First-principles data

[PBEsol+DMFT] Pd2MnTe4 (I41/amd), As substituting for Te, 1 in 16: largest lasting magnetic moment of any d shell in the paramagnetic regime = 3.344 μ_B, largest instantaneous d-shell moment m_inst = 3.555 μ_B